Calculated properties

monoclinic C10H6B2F4N4 (#12) (P = 6 GPa) was studied in HSE06+D3(BJ), where its lowest optical phonon at the zone centre (negative if imaginary) equals 103.2 cm⁻¹.
Within hybrid DFT (HSE06), tetragonal Dy2CuGa intermetallic (#123) (-2.25% strain along [001], no Poisson relaxation) (remark: not the ground state) is found to have a magnetic moment of 2.64 μB per atom.
tetragonal scandium manganese cadmium carbide (Sc2MnCdC) (#123) (in the Sc2MnAuC lattice) was studied in SOGGA, where its magnetic moment equals 0.00 μB per atom.
trigonal I1 K1 Ni1 O6 (#149) was studied in DFT-LDA (remark: doubtful), where its hole mass (harmonic mean over directions) equals 4.025 m_e.